Computed values

RbSbO3 in Pnn2 by HSE => computed band gap E_g 3.76 eV